DFT results

BiSb7 (Pm) by r2SCAN+rVV10 → number of electrons in occupied 5p states per Sb atom 3.2, Sb 5p-band center vs. EF (occupied states) -3.39 eV
NdNiB5O10 (P2_1/c) by r2SCAN+U → number of electrons in occupied 5d states per Nd atom 1.1, barycentre of the filled part of the Nd 5d band referenced to the valence band edge Ev -2.99 eV, number of electrons in occupied 3d states per Ni atom 8.2, barycentre of the filled part of the Ni 3d band referenced to the valence band edge Ev -2.46 eV, number of electrons in occupied 2p states per B atom 1.1, barycentre of the filled part of the B 2p band referenced to the valence band edge Ev -5.33 eV
MgMn2S4 (Imma) by DFT (r2SCAN) → number of electrons in occupied 3d states per Mn atom 5.2, barycentre of the filled part of the Mn 3d band referenced to the valence band edge Ev -3.38 eV, number of electrons in occupied 3p states per S atom 4.9, barycentre of the filled part of the S 3p band referenced to the valence band edge Ev -3.33 eV
Sc2Mg2Ti (I4/mmm) by DFT (r2SCAN) → number of electrons in occupied 3d states per Sc atom 2.0, Sc 3d-band center vs. EF (occupied states) -1.03 eV, number of electrons in occupied 3d states per Ti atom 2.9, Ti 3d-band center vs. EF (occupied states) -0.92 eV